compound	symmetry	system	functional	remark	result
an isolated pair of neutral N and Rb atoms	-	lowest electronic state found, relative to the separate atoms	scalar-relativistic ωB97M-V	not checked against measurements	interaction potential at an internuclear distance of 1 Å 43.06 eV; interaction potential at an internuclear distance of 1.1 Å 25.67 eV; interaction potential at an internuclear distance of 1.2 Å 15.50 eV; interaction potential at an internuclear distance of 1.3 Å 9.545 eV; interaction potential at an internuclear distance of 1.4 Å 6.019 eV; interaction potential at an internuclear distance of 1.5 Å 3.878 eV
sapphire (alumina)	-	point defect K_{Al}, charge -2, K relaxed off the site, no free-carrier scattering, 1e20 defects/cm³, averaged over directions	r2SCAN + T-matrix and Boltzmann transport	this method missed its lab check on dopants that give free carriers; the defect's scattering is probably a little low	κ_L (300 K, defect IFC perturbation only) 30.3 W/m-K
bare Mo(110)	-	C atom (bonded to H, O and 2 C) of intact adsorbed iPrOH, coverage 0.89 per nm²	PBEsol ΔSCF on r2SCAN+rVV10 geometries	not checked against measurements	core-level C 1s binding-energy shift (relative to C bonded to H, O and 2 C in gaseous iPrOH, after adding the adsorbate-free surface's work function) -0.86 eV
neutral Ne atom interacting with a neutral Os atom in vacuum	-	lowest electronic state found, classical scattering by the repulsive part of the potential, by centre-of-mass energy	scalar-relativistic Hartree-Fock	not checked against measurements	elastic momentum-transfer cross section Q_m at 100 eV 3.40 Å²; elastic momentum-transfer cross section Q_m at 300 eV 2.01 Å²; elastic momentum-transfer cross section Q_m at 1000 eV 1.05 Å²; elastic momentum-transfer cross section Q_m at 3000 eV 0.526 Å²
NMe3 adsorbed on α-cristobalite SiO2(101) with 4.9 single silanols per nm²	-	coverage 0.61 per nm², intact	HSE06-D3//r2SCAN+rVV10	the same calculation in r2SCAN+rVV10 missed its lab check	energy of adsorption, negative when adsorption is favorable -0.88 eV
In2O3(111) (bixbyite, Ia-3, fluorinated surface, 3.4 F/nm²)	-	reaction In* + 3 F* + TMEDA(g) → In vacancy + InF3(TMEDA)(g) (TMEDA = tetramethylethylenediamine) at a top In atom (originally bonded to 3 O and 3 F), 1.78 nm² cell	r2SCAN+rVV10	not checked against measurements	overall ΔE per removed atom 4.10 eV
intermediate in the aqueous cleavage of the Si-O bond of Si(OSiH3)2Cl-OSiH3 (a cluster model of SiO2) by acid hydrolysis with H3O⁺	-	3 further explicit waters, etchant at 1 mol/L, associative path; at this point: adduct	ωB97M-V/SMD//B3LYP-D4	-	WBI(Si–O_leaving) 0.67; IAO charge on the central Si atom 1.78 e; IAO atomic charge on the departing O atom -0.99 e
amorphous InZnO_x (In/Zn = 1/5)	-	Zn atom (bonded to 4 O; 2.31 Å from the defect) at an O vacancy (charge 0; the missing O was bonded to 1 In and 4 Zn; nearest metals Zn at 1.7 Å, Zn at 1.7 Å, In at 2.3 Å, Zn at 2.3 Å and Zn at 2.4 Å)	r2SCAN	such values missed their lab check; a learned potential made the glass; it may ionize in a larger cell	⁶⁷Zn quadrupole coupling C_Q (eQV_zz/h) 20.1 MHz; electric field gradient asymmetry parameter 0.48
Ta in place of Hf paired with N in place of O at the 180° domain wall on (010) in polar orthorhombic (Pca21) HfO2	-	with the tetragonal pattern kept and the polar layers in register, charge 0, defect at (0, 0, 0) and (0.25, -0.25, 0.25) of the non-polar parent's cell, 3-fold O site, one defect per 53 Å² of wall	PBEsol on r2SCAN+rVV10 geometries	not checked against measurements	energy of attraction between the defect and the domain wall (negative if they repel) 0.101 eV; abs(ΔE) between the two domains 0.457 eV
atomic O adsorbed on Si-terminated RhSi(011) (MnP structure type, axes b < a < c)	-	1.58 nm² cell	RPBE//rev-vdW-DF2	not checked against measurements; lies above a mixture of thinner and denser layers in rev-vdW-DF2	E_f per adsorbate at 2.5 nm⁻² (average, referenced to O2(g)) -1.93 eV
cubic boron phosphide	-	point defect Na_{B}	HSE06	not converged with the cell's size	ZPL energy for hole capture by the -1 charge state 1.34 eV; reorganisation energy λ for hole capture by a centre of charge -1 0.21 eV; avg. phonon energy (h⁺ capture at q = -1) 55 meV; Huang–Rhys factor (lower bound) for hole capture in the -1 charge state 3.7; classical barrier for nonradiative hole capture in charge state -1 1.57 eV; PL peak position for radiative hole capture by the -1 charge state 1.14 eV
gas-phase reaction Cu(dmap)2 + H2O → Cu(OH)(dmap) + Hdmap	-	dmap: 1-dimethylamino-2-propoxo	ωB97M(2)//PBE0-D3(BJ)	not checked against measurements	enthalpy change of the reaction at 298 K 98.6 kJ/mol
the reaction HI* → H* + I* on Ni-terminated δ-Ni2Si(100) (axes b < a < c)	-	-	harmonic transition-state theory on rev-vdW-DF2	this method missed its lab check on barriers; the saddle is mainly another motion than the bond's breaking	log10 of the forward rate constant in s⁻¹ at 200 °C 12.0; log10 of the forward rate constant in s⁻¹ at 300 °C 12.0; log10 of the forward rate constant in s⁻¹ at 400 °C 12.0; log10 of the backward rate constant in site⁻¹ s⁻¹ at 300 °C and unit coverages -0.3; log10 of the probability of reaction per surface impingement from the gas at 300 °C 0.0
Ti	P63/mmc	W on Ti's site	PBEsol on r2SCAN geometries	not checked against measurements	heat of solution of W from bulk tungsten 0.74 eV
amorphous HfO2 with 6.7 OH per nm²	-	S atom (in ClOS; bonded to O and Cl, and to O of the surface; accepting an H bond from O) of reacted SOCl2 (split into ClO2S (with O from the slab, on Hf) and Cl (on Hf)), coverage 0.84 per nm²	r2SCAN ΔSCF on r2SCAN+rVV10 geometries	its lab check passed, but had no case like this; one small patch, and a learned potential made the glass; other products may be lower; less sure, as electrons probably drifted into a level that the hole pulls down	sulfur 2p3/2 ionisation energy referred to the adsorbate-free surface's vacuum level after calibration against a single measured line 171.45 eV
the Σ25 (710)[001] symmetric tilt grain boundary in fcc Ir	-	-	PBEsol	the same calculation in r2SCAN missed its lab check	γ_GB 2.035 J/m2